Formula & Case & Theory & Remark & sum of net atomic Bader charges over the adsorbate [e] & ΔWF on adsorption [eV] & Wavenumber of the stiffest harmonic adsorbate mode [cm^-1] \\
\hline
OH adsorbed on O-precovered (14.8 nm⁻²) Si-terminated Mo3Si(110) & slab cell with a surface area of 1.35 nm² & rev-vdW-DF2 & the surface itself rearranges; the layer rearranges into a higher form than its reference, and a lower one may exist; the layer has a lower arrangement that the search missed & -0.77 & -0.33 & 3727 \\